Calculated properties

When the gas-phase dissociative ionization e⁻ + ZrCl(OMe)2 → Zr(OMe)2⁺ + Cl + 2 e⁻ is calculated with r2SCAN-D4//ωB97X-D3(BJ) (remark: not checked against measurements), the thermochemical onset at 0 K is 11.18 eV.
When the gas-phase dissociative electron attachment e⁻ + GeH3Cl → GeH3⁻ + Cl is calculated with PBE0-D3(BJ)//ωB97X-D3(BJ) (remark: not checked against measurements), the thermochemical onset at 0 K is 2.49 eV.
When the gas-phase dissociative ionization e⁻ + Hf(CH2Ph)Cl3 → Hf(CH2Ph)Cl2 + Cl⁺ + 2 e⁻ is calculated with B2GP-PLYP-D3(BJ)//ωB97X-D3(BJ) (remark: not checked against measurements), the thermochemical onset at 0 K is 18.04 eV.
We ran PBE0-D3(BJ)//ωB97X-D3(BJ) on F atom elimination from SiHFClI upon gas-phase electron capture to leave the SiHClI⁻ anion (remark: not checked against measurements) and found that its thermochemical onset at 0 K is 3.73 eV.
When the gas-phase dissociative electron attachment e⁻ + RuCp(SiH3)(CO)2 → Ru(SiH3)(CO)2 + Cp⁻ is calculated with B2GP-PLYP-D3(BJ)//ωB97X-D3(BJ) (remark: not checked against measurements), the thermochemical onset at 0 K is 3.22 eV.
We ran CCSD(T)//ωB97X-D3(BJ) on Cl atom elimination from CClI2 upon gas-phase electron capture to leave the CI2⁻ anion (remark: not checked against measurements) and found that its thermochemical onset at 0 K is 0.79 eV.
When the gas-phase dissociative electron attachment e⁻ + GaH3(PMe3) → GaH2(PMe3)⁻ + H is calculated with r2SCAN-D4//ωB97X-D3(BJ) (remark: not checked against measurements), the thermochemical onset at 0 K is 2.72 eV.
We ran B2GP-PLYP-D3(BJ)//ωB97X-D3(BJ) on the gas-phase dissociative electron attachment e⁻ + C2H5Cl → CH3CHCl⁻ + H (parent molecule: chloroethane) (remark: not checked against measurements) and found that its thermochemical onset at 0 K is 3.61 eV.
When the gas-phase dissociative electron attachment e⁻ + WO2(NMe2) → WO(NMe2)⁻ + O is calculated with PBE0-D3(BJ)//ωB97X-D3(BJ) (remark: not checked against measurements; a ground state's spin is unsure), the thermochemical onset at 0 K is 6.37 eV.
We ran r2SCAN-D4//ωB97X-D3(BJ) on the gas-phase dissociative ionization e⁻ + SiMe(NEt2) → Si(NEt2) + CH3⁺ + 2 e⁻ (remark: not checked against measurements) and found that its thermochemical onset at 0 K is 12.96 eV.
We ran CCSD(T)//ωB97X-D3(BJ) on the gas-phase dissociative ionization e⁻ + AsF2 → AsF⁺ + F + 2 e⁻ (remark: not checked against measurements) and found that its thermochemical onset at 0 K is 13.87 eV.
We ran CCSD(T)//ωB97X-D3(BJ) on the polar dissociation of an isolated Ru(C2H4)(CO)2 molecule to Ru(CO)2⁻ and C2H4⁺ by electron impact (remark: not checked against measurements) and found that its thermochemical onset at 0 K is 10.67 eV.
When the MoO2I + I⁺ + 2e⁻ channel in the electron ionization of gas-phase MoO2I2 is calculated with B2GP-PLYP-D3(BJ)//ωB97X-D3(BJ) (remark: not checked against measurements; includes a large, rough spin-orbit shift), the thermochemical onset at 0 K is 13.47 eV.
We ran r2SCAN-D4//ωB97X-D3(BJ) on the gas-phase dissociative electron attachment e⁻ + YCl2(NHMe) → YCl2⁻ + NHMe (remark: not checked against measurements) and found that its thermochemical onset at 0 K is 2.65 eV.
We ran PBE0-D3(BJ)//ωB97X-D3(BJ) on the gas-phase ion-pair formation e⁻ + In(NMe2)2 → In(NMe2)⁺ + NMe2⁻ + e⁻ (remark: not checked against measurements) and found that its thermochemical onset at 0 K is 6.94 eV.
We ran r2SCAN-D4//ωB97X-D3(BJ) on the gas-phase dissociative ionization e⁻ + MgCl(NEt2) → Mg(NEt2)⁺ (rearranged) + Cl + 2 e⁻ (remark: not checked against measurements) and found that its thermochemical onset at 0 K is 11.47 eV.
We ran r2SCAN-D4//ωB97X-D3(BJ) on Cl⁻ loss from gaseous SiCl2(py) upon electron attachment to leave SiCl(py) (py: pyridine) (remark: not checked against measurements) and found that its thermochemical onset at 0 K is 0.32 eV.
When the gas-phase dissociative electron attachment e⁻ + IrMeF → IrF + CH3⁻ is calculated with ωB97M-V//ωB97X-D3(BJ) (remark: not checked against measurements; includes a large, rough spin-orbit shift; a ground state's spin is unsure), the thermochemical onset at 0 K is 2.70 eV.
When the gas-phase dissociative electron attachment e⁻ + C2F3Cl → C2F3⁻ + Cl (parent molecule: chlorotrifluoroethylene) is calculated with PBE0-D3(BJ)//ωB97X-D3(BJ) (remark: not checked against measurements), the thermochemical onset at 0 K is 2.01 eV.
When the gas-phase dissociative electron attachment e⁻ + BF3(OMe2) → BF2(OMe2) + F⁻ is calculated with r2SCAN-D4//ωB97X-D3(BJ) (remark: not checked against measurements), the thermochemical onset at 0 K is 3.93 eV.
We ran CCSD(T)//ωB97X-D3(BJ) on the gas-phase DEA reaction FCO + e⁻ → CO + F⁻ (remark: not checked against measurements) and found that its thermochemical onset at 0 K is -1.94 eV.
When the gas-phase dissociative electron attachment e⁻ + Hthd → (CH3)3CC(OH)CHCO⁻ (rearranged) + tBu (parent molecule: 2,2,6,6-tetramethyl-3,5-heptanedione (enol)) is calculated with PBE0-D3(BJ)//ωB97X-D3(BJ) (remark: not checked against measurements), the thermochemical onset at 0 K is 0.65 eV.
We ran ωB97M-V//ωB97X-D3(BJ) on the gas-phase dissociative electron attachment e⁻ + TiF4(thf) → TiF3(thf)⁻ (as loosely held pieces) + F (thf: tetrahydrofuran) (remark: not checked against measurements; a ground state's spin is unsure) and found that its thermochemical onset at 0 K is 4.95 eV.
We ran PBE0-D3(BJ)//ωB97X-D3(BJ) on ion-pair production of F⁻ and the loosely bound complex [SF4Br]⁺ from SF5Br by electron impact in the gas phase (remark: not checked against measurements) and found that its thermochemical onset at 0 K is 9.69 eV.
When the polar dissociation of an isolated AlH(NH2)2 molecule to AlH(NH2)⁺ and NH2⁻ by electron impact is calculated with r2SCAN-D4//ωB97X-D3(BJ) (remark: not checked against measurements), the thermochemical onset at 0 K is 10.82 eV.
When the gas-phase reaction e + Pt(O2CH) → Pt⁺ + O2CH + 2e is calculated with B2GP-PLYP-D3(BJ)//ωB97X-D3(BJ) (remark: not checked against measurements; includes a large, rough spin-orbit shift), the thermochemical onset at 0 K is 12.06 eV.
We ran B2GP-PLYP-D3(BJ)//ωB97X-D3(BJ) on the Hf(NH2) + Cl⁺ + 2e⁻ channel in the electron ionization of gas-phase HfCl(NH2) (remark: not checked against measurements; the spin-orbit correction may lower a closed shell slightly too much) and found that its thermochemical onset at 0 K is 18.14 eV.
We ran ωB97M-V//ωB97X-D3(BJ) on the gas-phase dissociative ionization e⁻ + WCp(CO)2(NO) → W(CO)2(NO) + Cp⁺ + 2 e⁻ (remark: not checked against measurements) and found that its thermochemical onset at 0 K is 14.16 eV.
When the gas-phase dissociative ionization e⁻ + Al(OMe)2 → Al(OMe)⁺ + OCH3 + 2 e⁻ is calculated with r2SCAN-D4//ωB97X-D3(BJ) (remark: not checked against measurements), the thermochemical onset at 0 K is 11.29 eV.
We ran B2GP-PLYP-D3(BJ)//ωB97X-D3(BJ) on the gas-phase dissociative ionization e⁻ + InCl2(PH3) → InCl2⁺ + PH3 + 2 e⁻ (remark: not checked against measurements) and found that its thermochemical onset at 0 K is 8.62 eV.
When the gas-phase ion-pair formation e⁻ + Ga(OEt) → Ga⁺ + OEt⁻ + e⁻ is calculated with B2GP-PLYP-D3(BJ)//ωB97X-D3(BJ) (remark: not checked against measurements), the thermochemical onset at 0 K is 8.48 eV.
When dissociative electron ionisation of an isolated SF5 molecule into SF4⁺, atomic fluorine and 2 outgoing electrons is calculated with PBE0-D3(BJ)//ωB97X-D3(BJ) (remark: not checked against measurements), the thermochemical onset at 0 K is 13.32 eV.